First-principles data

Ba3Ga(BO3)3 in R-3, no. 148 | r²SCAN | average Bader charge of Ba: 1.62 e | average Bader charge of Ga: 2.05 e | average Bader charge of B: 2.39 e | average Bader charge of O: -1.56 e
Sc2CoCu in P4/mmm, no. 123 | r²SCAN | average Bader charge of Sc: 1.46 e | average Bader charge of Co: -1.45 e | average Bader charge of Cu: -1.47 e
KHg2InSe4 in I222 | r²SCAN+rVV10 | average Bader charge of K: 0.84 e | average Bader charge of Hg: 0.37 e | average Bader charge of In: 1.13 e | average Bader charge of Se: -0.68 e
BaCuTaS4 in P2_1/m, no. 11 | r²SCAN+rVV10 | average Bader charge of Ba: 1.57 e | average Bader charge of Cu: 0.45 e | average Bader charge of Ta: 1.98 e | average Bader charge of S: -1.00 e